{"formula": "tetragonal Mg4Pt2GaGe", "sg": "P-4m2, #115", "xc": "r²SCAN", "bulk modulus B_0 [GPa]": 95}
{"formula": "tetragonal Rh4In3Ga", "sg": "P4/mmm, #123", "xc": "r2SCAN+rVV10", "formation energy [eV per atom]": -0.58}
{"formula": "orthorhombic Ba5Al6O14", "sg": "Cmc21, #36", "xc": "HSE06", "calculated minimum direct energy gap [eV]": 5.58, "D_calc [g/cc]": 4.65, "energy relative to competing phases [meV per atom]": 71}
{"formula": "Na3SbS3", "sg": "P213", "xc": "r2SCAN+rVV10", "minimum optical phonon frequency at q = 0 [1/cm]": 58, "highest phonon frequency at Γ with the non-analytical term correction [1/cm]": 356, "average frequency of the IR-active modes [1/cm]": 136}
{"formula": "monoclinic Ba2ZnSi2O7", "sg": "C2/c, #15", "experiment": "Ba2ZnSi2O7 (C2/c): density = 4.75 g/cm³ (Eu-doped)", "xc": "r2SCAN+U", "D_calc [g/cc]": 4.72}
{"formula": "MgMo3S4", "sg": "P-1", "xc": "Boltzmann equation in r2SCAN", "relative coherence contribution to the lattice thermal conductivity at 300 K (BTE, r2SCAN) [%]": 12.59, "r2SCAN Boltzmann-transport lattice thermal conductivity anisotropy (highest/lowest direction) at 300 K": 1.57, "worst-direction phonon thermal conductivity k_ph at 300 K (Boltzmann transport, r2SCAN) [W/(m·K)]": 1.76, "mean ratio of phonon line width to phonon frequency at 300 K (DFT-BTE, r2SCAN) [%]": 3.66, "directionally averaged lattice thermal conductivity κ_L at 300 K from the r2SCAN phonon BTE [W/(m·K)]": 2.15, "r2SCAN orientationally averaged lattice thermal conductivity κ_lat for 20 nm grains at 300 K [W/(m·K)]": 1.1}
{"formula": "monoclinic ScSbS3", "sg": "P21/m, #11", "xc": "r2SCAN+rVV10", "magnetic moment per atom [Bohr magnetons per atom]": 0.00}
{"formula": "rhombohedral SbSiTe3", "sg": "R-3, #148", "xc": "phonons at Γ and the response to a field (r2SCAN+rVV10)", "ε_s (AMSET input)": 33.4, "effective polar-optical-phonon (POP) energy [meV]": 17}
{"formula": "orthorhombic Sc2SeS2", "sg": "Immm, #71", "xc": "r²SCAN", "largest principal value of the r2SCAN BTE lattice thermal conductivity tensor at 300 K [W/(m·K)]": 12.85}
{"formula": "monoclinic Ba2PtIn3", "sg": "Cm, #8", "xc": "PBEsol", "volume [Å^3/atom]": 28.8}
{"formula": "Rb2MnF6", "sg": "P63mc", "xc": "HSE06", "calculated E_g [eV]": 5.90}
{"formula": "ZnSiBi2", "sg": "I-42d", "xc": "HSE06", "calculated E_g [eV]": 0.00}
{"formula": "tetragonal BeCdSi2As4", "sg": "I-4, #82", "xc": "r²SCAN", "formation energy [eV per atom]": -0.21}
{"formula": "rhombohedral BiGeTe3", "sg": "R-3, #148", "xc": "r2SCAN+D4", "magnetic moment per atom [Bohr magnetons per atom]": 0.00}
{"formula": "orthorhombic K2PtO2", "sg": "Immm, #71", "xc": "r²SCAN", "lattice thermal conductivity κ_a at 300 K from r2SCAN BTE calculations [W/(m·K)]": 31.68, "κ_ph(300 K) parallel to b from the Peierls–Boltzmann equation at the r²SCAN level [W/(m·K)]": 4.35, "κ_L,c(300 K) from DFT (r2SCAN) + phonon BTE [W/(m·K)]": 3.86, "MFP below which phonons contribute 50% of κ_lat at 300 K (r²SCAN, BTE) [nm]": 38.0, "Tr(κ_L)/3 of the isotopically pure material at 300 K (BTE, r2SCAN functional) [W/(m·K)]": 13.40, "4-phonon to total scattering rate ratio for heat-carrying modes (phonon BTE, r2SCAN, 300 K) [%]": 12.9}
{"formula": "Mn3WO6", "sg": "R-3", "xc": "r2SCAN, with HSE06's ε∞", "highest phonon frequency at Γ with the non-analytical term correction [1/cm]": 783}